When a nanosheet of WTaS3Se in Cm (1 ML) is calculated with rMS-RPBEl, the density of states within about 0.2 eV of the Fermi energy is 0.463 states/eV per atom.
When VTiN in P3m1 is calculated with r²SCAN, the density of states within about 0.2 eV of the Fermi energy is 0.376 states/eV per atom, the average vF is 2.444 10⁵ m/s, the G_VRH is 127.4 GPa, the VRH-averaged elastic modulus E is 322.2 GPa, the single-crystal elastic constant C11 is 446.4 GPa and the single-crystal elastic constant C12 is 130.9 GPa.
We ran PBEsol on BaGeAs in P-6m2 and found that its density of states within about 0.2 eV of the Fermi energy is 0.447 states/eV per atom and its average vF is 6.548 10⁵ m/s.
When the ScY2N3(11-20) surface in P-3m1 (10.0-Å-thick slab) is calculated with HSE06, the ⟨dNN⟩ is 2.188 Å, the film thickness measured between the outermost atomic centers is 8.408 Å and the minimum nearest-neighbour distance is 2.089 Å.
When a neutral Pt vacancy (site 3 of 4) in GaPt7Ca2P3 in I-4m2 (26-atom supercell) is calculated with PBEsol, the density of states within about 0.4 eV of the Fermi energy is 0.360 states/eV per atom.
When the ordered Cd0.4Zn0.6S0.2Te0.8(11-20) surface in R3m (4.3-Å-thick slab) is calculated with HSE06, the ionization potential (IP) is 6.10 eV.
We ran PBEsol on a (0001)-cut slab of AcAt3 (around 12 angstroms thick, outermost astatine swapped out for bromine) and found that its E_vac − E_CBM is 3.05 eV.
We ran r²SCAN on a Pb-for-Ba substitution in MnBa2O4 in I4/mmm (sublattice concentration 1/10) (remark: not the ground state) and found that its density of states within about 0.4 eV of the Fermi energy is 0.206 states/eV per atom, its spin polarization around the Fermi energy is 44.36 %, its total spin magnetic moment of the cell is 15 μB and its highest spin magnetic moment among all atomic sites is 2.627 μB.
When the ZnHf2N(11-20) surface in R-3m (9.6-Å-thick slab) is calculated with LDA, the WF is 3.13 eV.
We ran PBEsol on a neutral Ni vacancy (site 1 of 2) in CuNi6Ge in P-6m2 (24-atom supercell) and found that its mean outward displacement of first-shell atoms from the defect site is -0.026 Å and its maximum host-atom displacement is 0.055 Å.
When Ca substituting for In in InSiTe3 in P-31m (1 in 6) is calculated with rVV10, the ΔE_sub is -2.02 eV.
We ran AM05 on a Sb-for-Se substitution in a sheet of ordered GaTe0.25Se0.25S0.5 (sublattice concentration 1/4) and found that its total spin magnetic moment of the cell is 1 μB and its highest spin magnetic moment among all atomic sites is 0.397 μB.